Calculated properties

a (010)-oriented SrRu3O9 surface (P21/m) (outermost layer a half layer of SrO3, subsurface 3 O) was studied in r2SCAN, where its work function equals 5.1 eV.
Within r2SCAN, the (001) surface of gamma-TeO2 (P212121) (ending in O over Te) is found to have an outer atoms move out from slab middle (O) of 0.17 Å.
Within r2SCAN, the (0001) surface of Co2Al5 (P63/mmc) (ending in 3 Al over Co4Al3) is found to have a work function of 3.8 eV.
Interstitial H in BeAs2 (C2/c) was studied in r²SCAN with HSE06 band edges (remark: further charges may be stable), where its zero phonon line (hole capture at charge -1) equals 0.63 eV, its relaxation energy (hole capture at charge -1) equals 0.13 eV, its mean phonon energy (hole capture at charge -1) equals 67 meV, its lower bound on the Huang Rhys factor (hole capture at charge -1) equals 1.9, its classical barrier to nonradiative capture (hole capture at charge -1) equals 0.48 eV and its emission peak if radiative (hole capture at charge -1) equals 0.50 eV.